First-principles data

According to HSE06 hybrid DFT, a neutral Zn vacancy in La3ZnO (Imma) (30-atom cell, from the pure elements) (remark: doubtful: it includes the strain energy of another functional's geometry) has a ΔE_f of 1.78 eV.
At the BEEF-vdW level, neutral In_i in In6AlAs5Sb2 (P1, #1) (28-atom simulation cell, with respect to the elemental phases) (remark: doubtful: it includes the strain energy of another functional's geometry) shows a ΔE_f of 2.76 eV.
At the SG4 level, neutral H_i in La2PtPdP2 (P-6m2, #187) (24-atom simulation cell, with respect to the elemental phases) shows a ΔE_f of 0.01 eV.
At the r2SCAN meta-GGA level, a neutral C-on-Ge antisite (site 2 of 7) in Ge7C (Imm2) (32-atom cell, C-rich) shows a ΔE_f of 2.54 eV.